antipolar HfO2 (orthorhombic, Pbca, No. 61) with cation-site occupancies of 6.25% Al and 3.12% Ce and a compensating O-site vacancy fraction of 1.56%, stress-free, one quasi-random Hf29Al2CeO63 cell | r2SCAN (remark: not checked against measurements) | shortest axis of the pseudocubic unit cell: 5.010 Å | length of the middle pseudocubic axis: 5.049 Å | longest pseudocubic lattice constant: 5.209 Å
Ta,N-codoped t-HfO2 (P42/nmc) with 3.12% Ta on the cation sublattice and 1.56% N on the anion sublattice, stress-free, one quasi-random Hf31TaO63N cell | LDA (remark: not checked against measurements) | shortest axis of the pseudocubic unit cell: 5.003 Å | length of the middle pseudocubic axis: 5.003 Å | longest pseudocubic lattice constant: 5.103 Å
ZrO2 in the tetragonal P42/nmc structure with Pb replacing 6.25% of the cations, charge-balanced by vacancies on 3.12% of the O sites, stress-free, one quasi-random Zr30Pb2O62 cell | r2SCAN (remark: not checked against measurements) | shortest axis of the pseudocubic unit cell: 5.126 Å | length of the middle pseudocubic axis: 5.175 Å | longest pseudocubic lattice constant: 5.175 Å
tetragonal (P42/nmc) ZrO2 with Y on 6.25% of the cation sites and Nb on 6.25% of the cation sites, clamped to the polar phase's (001) plane at 0% biaxial strain, in its own lowest orientation, one quasi-random Zr28Y2Nb2O64 cell | r2SCAN (remark: not checked against measurements) | shortest axis of the pseudocubic unit cell: 5.080 Å | length of the middle pseudocubic axis: 5.103 Å | longest pseudocubic lattice constant: 5.293 Å
Si+Ce co-substituted ZrO2 with the tetragonal P42/nmc structure (cation-site fractions: 6.25% Si, 6.25% Ce), stress-free, one quasi-random Zr28Si2Ce2O64 cell | r2SCAN+rVV10 (remark: not checked against measurements; the tetragonal cell is distorted, and is tetragonal only on average) | shortest axis of the pseudocubic unit cell: 5.083 Å | length of the middle pseudocubic axis: 5.093 Å | longest pseudocubic lattice constant: 5.246 Å
monoclinic (P21/c) ZrO2 where V occupies 12.5% of the cation sites and N occupies 6.25% of the anion sites, stress-free, one quasi-random Zr28V4O60N4 cell | r2SCAN+rVV10 (remark: not checked against measurements) | shortest axis of the pseudocubic unit cell: 5.117 Å | length of the middle pseudocubic axis: 5.143 Å | longest pseudocubic lattice constant: 5.358 Å
ZrO2 in the tetragonal P42/nmc structure with Ga replacing 12.5% of the cations, charge-balanced by vacancies on 3.12% of the O sites, clamped to the polar phase's (111) plane at -2% biaxial strain, in its own lowest orientation, one quasi-random Zr28Ga4O62 cell | r2SCAN (remark: not checked against measurements; the tetragonal cell is distorted, and is tetragonal only on average) | shortest axis of the pseudocubic unit cell: 5.065 Å | length of the middle pseudocubic axis: 5.103 Å | longest pseudocubic lattice constant: 5.167 Å
antipolar o-Hf0.5Zr0.5O2 (Pbca) with 6.25% Ga cation substitution compensated by 1.56% vacancies on the O sublattice, clamped to the polar phase's (111) plane at -1% biaxial strain, in its own lowest orientation, one quasi-random Hf15Zr15Ga2O63 cell | LDA (remark: not checked against measurements) | shortest axis of the pseudocubic unit cell: 4.942 Å | length of the middle pseudocubic axis: 4.998 Å | longest pseudocubic lattice constant: 5.156 Å
tetragonal (P42/nmc) Hf0.5Zr0.5O2 with Be on 3.12% of the cation sites and compensating vacancies on 1.56% of the O sites, clamped to the polar phase's (111) plane at 0% biaxial strain, in its own lowest orientation, one quasi-random Zr16Hf15BeO63 cell | LDA (remark: not checked against measurements) | shortest axis of the pseudocubic unit cell: 5.027 Å | length of the middle pseudocubic axis: 5.039 Å | longest pseudocubic lattice constant: 5.085 Å
ZrO2 in the tetragonal P42/nmc structure with Pr replacing 6.25% of the cations, charge-balanced by vacancies on 1.56% of the O sites, stress-free, one quasi-random Zr30Pr2O63 cell | r2SCAN (remark: not checked against measurements) | shortest axis of the pseudocubic unit cell: 5.126 Å | length of the middle pseudocubic axis: 5.128 Å | longest pseudocubic lattice constant: 5.243 Å
ZrO2:Gd (Pca2₁, 6.25% cation-site substitution, 1.56% of O sites vacant for charge balance), clamped to the polar phase's (111) plane at -1% biaxial strain, in its own lowest orientation, one quasi-random Zr30Gd2O63 cell | PBEsol (remark: not checked against measurements) | shortest axis of the pseudocubic unit cell: 5.066 Å | length of the middle pseudocubic axis: 5.104 Å | longest pseudocubic lattice constant: 5.236 Å
antipolar o-HfO2 (Pbca) with 3.12% Ca cation substitution compensated by 1.56% vacancies on the O sublattice, clamped to the polar phase's (111) plane at -2% biaxial strain, in its own lowest orientation, one quasi-random Hf31CaO63 cell | PBEsol (remark: not checked against measurements) | shortest axis of the pseudocubic unit cell: 4.966 Å | length of the middle pseudocubic axis: 5.034 Å | longest pseudocubic lattice constant: 5.188 Å